Ti2P [No. 157], Sb incorporated on the P sublattice (site 2 of 2), 1-in-9 replacement by DFT-PBEsol → ΔE_sub 2.13 eV
ordered In0.8Al0.2Sb(11-20) surface [No. 160], slab thickness = 4.6 Å by DFT-PBEsol → mean NN distance 2.739 Å, film thickness t from the outermost nuclear positions 3.008 Å, shortest interatomic contact 2.628 Å